DFT results

## a-Ga–Ge–Te (6 at.% Ga, 37 at.% Ge and 57 at.% Te)
r²SCAN+rVV10 results
remark: a learned potential made the glass; this method failed its lab check; its conductivities tend to be low
thermal conductivity (Allen-Feldman, 100 K): 0.149 W m-1 K-1
thermal conductivity (Allen-Feldman, 150 K): 0.156 W m-1 K-1
thermal conductivity (Allen-Feldman, 200 K): 0.158 W m-1 K-1
thermal conductivity (Allen-Feldman, 250 K): 0.159 W m-1 K-1
thermal conductivity (Allen-Feldman, 400 K): 0.161 W m-1 K-1
thermal conductivity (Allen-Feldman, 500 K): 0.161 W m-1 K-1

## a-TaGaTiNbOx (Ta:Ga:Ti:Nb = 58:19:16:7)
r²SCAN+rVV10 results
remark: a learned potential made the glass
cv (harmonic, 100 K): 0.149 J g⁻¹ K⁻¹
cv (harmonic, 150 K): 0.221 J g⁻¹ K⁻¹
cv (harmonic, 200 K): 0.277 J g⁻¹ K⁻¹
cv (harmonic, 250 K): 0.320 J g⁻¹ K⁻¹
cv (harmonic, 300 K): 0.352 J g⁻¹ K⁻¹
cv (harmonic, 400 K): 0.395 J g⁻¹ K⁻¹